First-principles data

When TbYO2(OH)2 (Pm) is calculated with r2SCAN shifted to the HSE06 gap (remark: 4f levels left out), the absorption threshold for vertical transitions at α = 1 μm⁻¹ is 6.22 eV, the calculated absorption edge offset above E_g is 0.52 eV, the absorption threshold for vertical transitions at α = 10 μm⁻¹ is 6.54 eV, the α at 589 nm (direct transitions only) is 0.00 per μm and the ideal solar cell efficiency for a 0.5 μm thick absorber with direct absorption only is 0.0 %. We ran r2SCAN+rVV10 shifted to the HSE06 gap on C24H32CuN8O4S2 (P-1) and found that its absorption threshold for vertical transitions at α = 1 μm⁻¹ is 3.91 eV, its calculated absorption edge offset above E_g is 0.22 eV, its absorption threshold for vertical transitions at α = 10 μm⁻¹ is 5.37 eV, its α at 589 nm (direct transitions only) is 0.00 per μm and its ideal solar cell efficiency for a 0.5 μm thick absorber with direct absorption only is 0.2 %. When tetragonal F3 O1 Sb1 (P42/mnm) is calculated with r2SCAN+rVV10 shifted to the HSE06 gap, the absorption threshold for vertical transitions at α = 1 μm⁻¹ is 4.45 eV, the calculated absorption edge offset above E_g is 0.30 eV, the absorption threshold for vertical transitions at α = 10 μm⁻¹ is 6.03 eV, the α at 589 nm (direct transitions only) is 0.00 per μm and the ideal solar cell efficiency for a 0.5 μm thick absorber with direct absorption only is 0.0 %. When NaBiF4 (P4/mmm) is calculated with r2SCAN shifted to the HSE06 gap, the absorption threshold for vertical transitions at α = 1 μm⁻¹ is 6.48 eV, the calculated absorption edge offset above E_g is 1.40 eV, the absorption threshold for vertical transitions at α = 10 μm⁻¹ is 7.01 eV, the α at 589 nm (direct transitions only) is 0.00 per μm and the ideal solar cell efficiency for a 0.5 μm thick absorber with direct absorption only is 0.0 %.